compound & case & functional & remark & result \\
\hline
O-covered Mo(110) (0.50 ML, threefold sites, 2×1) & C atom (bonded to 2 C and N) of intact adsorbed aniline, surface coverage 0.89 nm⁻² & r2SCAN+rVV10 & - & shortest C-C bond distance 1.39 Å; longest C–C bond 1.40 Å; r(C-N) 1.44 Å; height h above the top non-H atom of the adsorbate-free slab 2.0 Å \\
amorphous SiO2 with 4.1 Si-CH3 per nm² & C atom (in a molecule with no bond to the surface; bonded to 2 C and 2 Co) of intact adsorbed dicobalt hexacarbonyl tert-butylacetylene, coverage 0.69 per nm² & r2SCAN+rVV10 & one small patch, and a learned potential made the glass & shortest C-C bond distance 1.34 Å; longest C–C bond 1.50 Å; r(C-Co) 1.97 Å; height h above the top non-H atom of the adsorbate-free slab 2.2 Å \\